DFT results

[RPBE on rescaled r2SCAN geometries] Au (#225) (remark: not checked against measurements): area-normalised bulk conductance in the ballistic limit ([001] direction, 300 K) = 0.839 ×10¹⁵ S/m²
[DFT (r2SCAN)] W (#229) (remark: not checked against measurements): area-normalised bulk conductance in the ballistic limit ([10-1] direction, 300 K) = 0.791 ×10¹⁵ S/m²
[RPBE on rescaled r2SCAN geometries] NbAs (#109) (remark: not checked against measurements): area-normalised bulk conductance in the ballistic limit ([100] direction, 300 K) = 0.0535 ×10¹⁵ S/m²
[RPBE on rescaled r2SCAN geometries] TaSi2 (#180) (remark: not checked against measurements): area-normalised bulk conductance in the ballistic limit ([10-10] direction, 300 K) = 0.353 ×10¹⁵ S/m²